First-principles data

Compound; Case; Method; Remark; Minimum H ion energy to give the threshold recoil (for any lasting damage) [eV]; Minimum He ion energy to give the threshold recoil (for any lasting damage) [eV]; Minimum B ion energy to give the threshold recoil (for any lasting damage) [eV]; Minimum F ion energy to give the threshold recoil (for any lasting damage) [eV]; Minimum Ar ion energy to give the threshold recoil (for any lasting damage) [eV]; Minimum As ion energy to give the threshold recoil (for any lasting damage) [eV]
Sb2Te3; Te PKA, tetradymite structure, primary knock-on atom coordinated by 3 Sb, 140-atom simulation cell at 0 K with the r2SCAN+rVV10 lattice, recoil roughly antiparallel to one bond (about 3° off), 86° from the nearest bond direction, 122° from [0001], straight-line path passing 1.2 Å from the Te atom 3.7 Å ahead; r²SCAN molecular dynamics; "not checked against measurements; from the kinematics of one head-on collision with a free atom"; 366; 96.6; 39.6; 25.3; 15.7; 12.2